DFT results

Formula; System; Theory; Result
bare NiSi(010), in the setting Pnma, whose b is the shortest axis; recoil ejection of Si from the surface, kick 25° from the outward normal at a random open azimuth to the Si atom, which has 4 Si-Ni and 1 Si-Si bonds to the surface and lies 0.01 Å below the highest atom, 1.13 nm² cell at 0 K, one trajectory after a recoil of 9.137 eV; r2SCAN molecular dynamics; "spin moment inside the atomic spheres of the silicon at 8.03 fs 0.00 μ_B; spin moment inside the atomic spheres of the silicon at 15.21 fs 0.00 μ_B; spin moment inside the atomic spheres of the silicon at 22.84 fs 0.00 μ_B; spin moment inside the atomic spheres of the silicon at 31.05 fs 0.00 μ_B; spin moment inside the atomic spheres of the silicon at 41.58 fs 0.30 μ_B; spin moment inside the atomic spheres of the silicon at 54.81 fs 0.45 μ_B"
Cl-Si(111) with one Si-Cl bond on each topmost Si atom; recoil ejection of Si from the surface, outward normal kick of 14.1 eV, Si site with 4 Si-Si bonds to the surface, 2.83 Å down from the uppermost atom, 1.15 nm² surface cell at 0 K, one trajectory; r2SCAN molecular dynamics; "spin moment inside the atomic spheres of the silicon at 5.56 fs 0.00 μ_B; spin moment inside the atomic spheres of the silicon at 11.5 fs 0.00 μ_B; spin moment inside the atomic spheres of the silicon at 16.82 fs 0.00 μ_B; spin moment inside the atomic spheres of the silicon at 23.93 fs 0.18 μ_B; spin moment inside the atomic spheres of the silicon at 32.14 fs 0.09 μ_B; spin moment inside the atomic spheres of the silicon at 39.62 fs 0.02 μ_B"